Calculated properties

## orthorhombic Al2AsSbO8 (Cmmm)
MACE-MPA-0 (machine-learned potential) results
atomic volume: 9.9 Å³ per atom

## tetragonal Hf-Ti-Zn-In compound HfTiZnIn (P4mm)
GGA-PBEsol results
frequency of the lowest Γ-point optical mode (negative values denote imaginary frequencies): 92.39 cm⁻¹

## TiMo3S4Te4 (P3m1)
HSE06+D3(BJ) results
incompressibility: 62 GPa

## tetragonal C2HgN2 (I-42d), 1.5 GPa
r²SCAN+D3(BJ) results
calculated lowest direct bandgap: 5.108 eV

## tetragonal In2GaAl3As6 (indium gallium aluminum arsenide) (P-4m2), at the lattice parameters of In2GaAl3Sb6
LDA results
calculated E_g: 0.00 eV

## spinel Ti2MgO4, (110) in-plane biaxial strain of +3%, no out-of-plane cell relaxation
GFN1-xTB (tight binding) results
remark: without LO-TO splitting
maximum zone-center phonon frequency (no LO-TO splitting): 502 cm⁻¹

## tetragonal Sc-Pd-Ag compound ScPdAg (I4mm)
rev-vdW-DF2 results
density of states within about 0.2 eV of the Fermi energy: 0.599 states/eV per atom
average v_F: 4.237 10⁵ m/s

## tetragonal Rh-Cd-Zn compound RhCd2Zn3 (P4/mmm)
PBEsol+DMFT results
highest long-lived on-site d-electron moment in the paramagnetic (PM) phase: 0.077 μ_B
maximum instantaneous local moment of a d shell: 1.023 μ_B
mass enhancement factor: 1.065